Simulation summary

| compound | case | theory | remark | internuclear distance of the oxygen-gallium bond [Å] | O–C bond length to the adsorbate [Å] |
|---|---|---|---|---|---|
| clean surface of InGaZnO4 in the amorphous phase | surface O atom (bonded to Ga, and to C of the adsorbate; 0.3 Å below the adsorbate-free surface's top heavy atom) beside reacted CF2 (split into CF (on Ga and O) and F (on Ga and Zn)), areal coverage of 0.86 per square nanometer | r2SCAN+rVV10 | one small patch, and a learned potential made the glass; other products may be lower | 2.03 | 1.22 |